DFT results

one-shot HSE06 on r2SCAN+rVV10 orbitals and geometries run on unsupported 2-cation-layer Hf0.5Zr0.5O2 (111) slab cleaved from the monoclinic P21/c phase, Hf and Zr in alternate planes, bare (remark: not checked against measurements; the k-mesh can miss a band edge) finished: ionization energy averaged over both surfaces = 7.87 eV, electron affinity E_vac − E_C (avg. of both sides) = 2.24 eV, calculated energy gap (counting any surface states) = 5.6 eV
one-shot HSE06 on r2SCAN+rVV10 orbitals and geometries run on a free-standing (111) film of 5 cation layers cut from cubic P-43m HfO2, at -4.5% biaxial strain, bare, held to its symmetry (remark: this method missed its lab check; keeps its phase only while its symmetry is held; the k-mesh can miss a band edge) finished: ionization energy from the bulk VBM at the positive polar surface = 8.64 eV, ionization energy (IE) from the bulk VBM at the face with negative polarization charge = 8.26 eV
one-shot HSE06 on r2SCAN+rVV10 orbitals and geometries run on a free-standing (111) film of 3 cation layers cut from polar orthorhombic (Pca21) ZrO2, polar axis c, 1×2 cell, with 1 × (O²⁻ added on the positive face and O²⁻ taken off on the negative face) per 92 Å² cell (remark: not checked against measurements; the k-mesh can miss a band edge) finished: ionisation energy of the positively polarised face = 7.69 eV, ionisation energy at the polarisation's negative face = 7.58 eV, EA of the positively polarized surface = 2.36 eV, EA (negative polar face) = 2.24 eV, calculated energy gap (counting any surface states) = 5.3 eV